| Compound | Space group | System | Method | Remark | Electron affinity (EA) [eV] |
|---|---|---|---|---|---|
| Ag2CdSiSeTe3(010) | Cm | film thickness 13.1 Å | HSE06 | - | 4.23 |
| Hf2N2O(010) | P2_1/m | film thickness 5.1 Å | LDA | - | 3.15 |
| CsRbCaCl4 | I4mm | (100) surface, 10.6 Å film | r2SCAN | - | 0.90 |
| CuAsO4(110) | I4_1md | film thickness 4.5 Å | r2SCAN | - | 7.42 |
| Sr2ZnNBi(010) | P2_1/m | film thickness 6.3 Å | HSE06 | doubtful | 2.77 |
| K2CuNbS4 (potassium copper niobium sulfide) | Fddd | (100) surface plane, film thickness 5.5 Å | PBEsol | - | 3.72 |
| Sn3GeSi2(010) | Cm | hydrogen-terminated film, 6.4 Å thick | HSE06 | - | 3.10 |
| KMg2Cd2As3 (potassium magnesium cadmium arsenide) | R-3m | (11-20) surface plane, film thickness 8.8 Å | HISS | - | 3.17 |